formula	space group	system	method	remark	result
CdHgZn2Se4	Cm	-	PET-OMAD-S (machine-learned potential)	-	volume 25.3 Å³ per atom
SnGeSe4	P2/m	-	SevenNet-l3i5 (machine-learned potential)	doubtful: it includes the strain energy of another functional's geometry	energy of formation -0.22 eV per atom
Ca2PtAu	P4/mmm	-	MACE-MPA-0 (machine-learned potential)	-	energy of formation -0.85 eV per atom
(11-20)-oriented LaYAsSb surface	R3m	10.8 Å film	r2SCAN+SOC	-	density of states within about 0.2 eV of the Fermi level 0.272 states/eV per atom